C3Si3Sn2Zr2 in P3m1, #156 by LDA (remark: doubtful: it includes the strain energy of another functional's geometry) → formation energy 0.3 eV per atom
ordered In0.5Al0.5Sb in P3m1, #156, uniaxial strain ε = +0.75% along [11-20] by r2SCAN (remark: without LO-TO splitting) → maximum zone-center phonon frequency (no LO-TO splitting) 309 cm^-1